Computed values

| Crystal | Symmetry | System | Method | Remark | Result | lab value |
|---|---|---|---|---|---|---|
| ThAg2K2S4 | C2/m | +1.6% axial strain in the [100] direction | SevenNet-0 (machine-learned potential) | - | lowest optical phonon at the zone centre (negative if imaginary) 48.55 cm⁻¹ | - |
| BaMgZnGa2 | F222 | - | OFR2 | - | volume 22.8 Å³/atom | - |
| ordered Mg0.5Zn0.5O | P3m1 | (0001) biaxial strain, ε = +1% | rigid-ion Morse (force field) | - | energy relative to the unstrained cell 1.014 meV/atom; mean in-plane stress, positive in tension 1.324 GPa | - |
| Nb2GaC | R3m | - | DFT-r2SCAN | - | density 7.706 g/cm³; mean distance to the nearest neighbour 2.343 Å; lattice constant a 3.115 Å; lattice constant c 20.58 Å; mean distance from the Nb site to its 3 nearest neighbours 2.184 Å | Nb2GaC (P63/mmc): density = 7.73 g/cm³ (theoretical density from lattice parameters) |
| PtSrGe3 | I4mm | +1.2% axial strain in the [001] direction | DFT-r2SCAN | - | volume 20.7 Å³/atom | - |
| α′-InAg3 | Pm-3m | +1% axial strain in the [111] direction | DFT-r2SCAN | doubtful: the k-mesh, or the interpolation on it, may be too coarse; without LO-TO splitting | top optical phonon 147 cm-1 | - |
| ordered Sr0.5Ca0.5AlSiO4F | C2 | - | DFT (LDA) | - | hole mass (harmonic mean over directions) 3.047 m_e | - |
| Na4SiCN4 | C2/m | - | PBEsol+D3(BJ) | - | calculated band gap 1.03 eV | - |
| CsI2 | C2/m | (100) biaxial strain, ε = -2% | DFT-r2SCAN | without LO-TO splitting | top optical phonon 156 cm-1 | - |
| SrGe3Si | I4mm | - | PET-MAD-S 1.6 (machine-learned potential) | - | energy of formation -0.12 eV/atom | - |
| Zn2SiGeSb4 | I-4 | - | DFT-HSE06 | - | mean electron mass 0.15 m_e | - |
| PdK2S2 | Cmc21 | - | DFT-r2SCAN | - | lowest optical phonon at the zone centre (negative if imaginary) 24.27 cm⁻¹ | - |
| ordered CuSn0.5Si0.5O3 | Pmm2 | +0.75% [100]/[010] shear strain | SCAN | not the ground state | calculated band gap 1.26 eV | - |
| TiHfNS | P63mc | - | DFT-HSE06 | - | energy of formation -1.62 eV/atom | - |
| Pt2Ge2TeS | P21 | - | GAM | - | energy of formation -0.21 eV/atom | - |
| In3P2Sb | P-4m2 | - | PET-MAD-S 1.6+D3(BJ) (machine-learned potential) | - | energy of formation -0.27 eV/atom | - |
| Ni3Ca2 | P-3m1 | - | DFT-HSE06 | - | elastic constant C33 54.30 GPa; elastic constant C44 8.04 GPa; Poisson's ratio (Hill average) 0.286 | - |
| ordered TiSi0.5Ge0.5O4 | I-4m2 | in the unit cell of Hf2SiGeO8 | DFT-r2SCAN | - | lowest optical phonon at the zone centre (negative if imaginary) -54.72 cm⁻¹ | - |
| LaNaSe2 | R-3m | - | PET-MAD-S 1.6 (machine-learned potential) | - | volume 28.2 Å³/atom | - |
| IrNaF6 | R-3 | +1.5% axial strain in the [1-100] direction | DFT-PBEsol | without LO-TO splitting | top optical phonon 660 cm-1 | - |
| SnGePb | P3m1 | - | DFT-PBEsol | - | density of states within about 0.4 eV of the Fermi level 0.334 states/eV per atom | - |
| TaPb2ScO6 | Amm2 | - | DFT-r2SCAN | - | energy of formation -2.61 eV/atom | - |
| copper(II) oxide | Fm-3m | - | rVV10 | - | density of states within about 0.4 eV of the Fermi level 0.778 states/eV per atom; highest zone-centre vibration of the computed cell 406.2 cm⁻¹ | - |
| Ag2In | Cmcm | +1.5% biaxial strain in the (001) plane | SevenNet-0 (machine-learned potential) | - | energy relative to the unstrained cell 1.706 meV/atom; mean in-plane stress, positive in tension 0.882 GPa | - |
| Zr3S2Se4 | R3 | at 1 GPa | GFN1-xTB (tight binding) | doubtful: it relaxed to a cell whose proportions differ from the given one's by over 8% | volume 23.0 Å³/atom | - |
| ordered Si0.5Ge0.5O2 | I41md | - | DFT-r2SCAN | - | calculated band gap 4.02 eV | - |
| Cu3Y3SiGe2 | P-62m | - | DFT-PBEsol | - | lowest optical phonon at the zone centre (negative if imaginary) 103.5 cm⁻¹ | - |
| ordered SrSi1.5Ge0.5O5 | P-1 | - | rigid-ion Morse (force field) | - | shear modulus (Hill average) 57.01 GPa; Young's modulus (Hill average) 151.6 GPa; Poisson's ratio (Hill average) 0.330; longitudinal speed of sound in a polycrystal 7.095 km/s; transverse speed of sound in a polycrystal 3.578 km/s; elastic Debye temperature 529.7 K | - |
| RbPbIrH6 | P3m1 | - | DFT-r2SCAN | - | volume 14.4 Å³/atom | - |
| ordered BaSr0.5Ca0.5Sb | P-4m2 | - | DFT-PBEsol | - | lowest optical phonon at the zone centre (negative if imaginary) 41.29 cm⁻¹ | - |
| GaH3 | Immm | on the lattice of AlH3 | HSE12s | - | calculated band gap 0.00 eV | - |
| Cu2BeBr4 | I-42m | - | DFT-r2SCAN | - | density 4.540 g/cm³; mean distance to the nearest neighbour 2.269 Å; lattice constant a 5.669 Å; lattice constant c 10.37 Å; mean distance from the Br site to its 3 nearest neighbours 2.364 Å | - |